[r2SCAN+rVV10] La6Pt2AsSe3 (space group C2/m): mean atoms-in-molecules (AIM) charge on La = 1.61 e, mean atoms-in-molecules (AIM) charge on Pt = -1.86 e, mean atoms-in-molecules (AIM) charge on As = -1.74 e, mean atoms-in-molecules (AIM) charge on Se = -1.40 e
[hybrid DFT (HSE06)] C15H10N2OS (space group P-1): calculated E_gap = 3.1 eV